DFT-r2SCAN gives USbSe (1 0 0) (P4/nmm) (8.2 Å thick) a net spin moment of 1.0 μ_B/atom.
r2SCAN+D3(BJ) predicts that TiVRuSn (F4̄3m) has a net spin moment of 0.7 μ_B/atom.
DFT-PBEsol gives the (1 0 0) facet of bismuth manganese trioxide (BiMnO₃) (Pnma) (11.2 Å thick) a net spin moment of 0.8 μ_B/atom.
DFT-PBEsol gives MnFe₂Ni₂ (1 1 0) (P4/mmm) (5.2 Å thick) (remark: doubtful) a net spin moment of 1.8 μ_B/atom.
DFT-r2SCAN predicts that Sc4Cr2MnReC2Si4 (P1) (remark: doubtful) has a net spin moment of 0.0 μ_B/atom.
DFT-HSE06 predicts that SrCuMnSe₃ (1 1 0) (Cmcm) (3.7 Å thick) has a net spin moment of 0.7 μ_B/atom.
HISS gives KNa₂CrO₄ (1 0 0) (I4̄2m) (14.4 Å thick) a net spin moment of 0.1 μ_B/atom.
r2SCAN+D3(BJ)-ATM predicts that V₃PO₇ (112̄0) (R3m) (4.0 Å thick) has a net spin moment of 0.5 μ_B/atom.
DFT-PBEsol gives UAuSn (P6₃/mmc) a net spin moment of 0.9 μ_B/atom.
DFT-r2SCAN predicts that PtCo₂CuAl₄ (I4/mmm) has a net spin moment of 0.3 μ_B/atom.
DFT-PBEsol predicts that Co₂PtNi₃ (Amm2) has a net spin moment of 1.0 μ_B/atom.
HISS predicts that MnFeB₂ (0 1 0) (Amm2) (7.2 Å thick) has a net spin moment of 1.4 μ_B/atom.
DFT-PBEsol predicts that a film with its surfaces parallel to the (110) planes of MgNbCo₂ (≈11 Å thick, Mg → In substitution at the outermost Mg sites) has a net spin moment of 0.0 μ_B/atom.
r2SCAN+rVV10 predicts that the (010) surface of Pt6Ni5P (Immm) (10.4 Å film) has a net spin moment of 0.5 μ_B/atom.
DFT-r2SCAN predicts that VSiO₃ (0 0 1) (C2/c) (9.9 Å thick) (remark: not the ground state) has a net spin moment of 0.5 μ_B/atom.
r2SCAN+rVV10 gives Co₃PdNi (0 0 1) (Cmcm) (8.1 Å thick) a net spin moment of 1.4 μ_B/atom.